First-principles data

reaction Rh(cod)(Cp)* → Rh(cod)* + (Cp)* on Rh(111) precovered with 5.1 O per nm², 1.57 nm² cell, cod: 1,5-cyclooctadiene / rev-vdW-DF2 (remark: the saddle is mainly another motion than the bond's breaking) / Rh-C distance in the transition state (breaking bond) 2.23 Å / magnitude of the transition state's imaginary frequency (rigid slab) 42 cm-1 / net Bader charge on the adsorbate in the transition state 0.40 e / zero-point correction to the forward barrier -0.02 eV